crystal, system, method, remark, "O–O distance at the saddle point, bond broken by the reaction [Å]", lower bound for the TS imaginary mode (magnitude) [cm-1]
"H-terminated Si(100)-(2×1), one H per dimer atom", "etch step H2O2(g) → H2O (near the surface, with no covalent bond to it) + O (on its neighbour Si and the site's own Si), with the surface's Si-Si (the named bond) parted (the first reaction of H2O2 near the Si-Si back bond of (*Si)2Si(OH)2; once the site has reacted with 1 H2O), surface area of 1.18 nm² per cell", r²SCAN+rVV10, -, 1.64, 363
Si0.5Ge0.5(100)(2×1) with one H per dimer atom, "etch step H2O2(g) → H2O (near the surface, with no covalent bond to it) + O (on the site's own Si and its neighbour Ge), with the surface's Si-Ge (the named bond) parted (the first reaction of H2O2 near the Si-Ge dimer bond of (*Ge)(*GeH)(*Si)SiH), starting geometry around one Si atom: bonds of 1.49 Å (Si-H), 2.36 Å (Si-Si), 2.40 and 2.45 Å (Si-Ge), in a cell of 1.22 nm²", r²SCAN+rVV10, one random arrangement of the alloy, 1.70, 385